Simulation summary

* diamond cubic Si (Fd$\bar{3}$m, cubic), Bi$_{\mathrm{Si}}$-Ge$_{\mathrm{Si}}$ complex: HSE06 hybrid DFT total magnetic moment in charge state +1 0 μB